Calculated properties

carbon (Fd-3m), C(i)–Ge(C) center, charge -1, spin 1/2, about Cs symmetry, nucleus: C with 3 C at 1.33 to 1.44 Å and 1 Ge at 2.08 Å, part of the defect, 1.33 Å from the atom with the most spin by r2SCAN on HSE06 geometries (remark: in a test radical the isotropic part was over 25% off the all-electron value) → A_iso(¹³C) -25.6 MHz, axial component b of the carbon-13 hyperfine tensor (A∥ = a + 2b) -2.01 MHz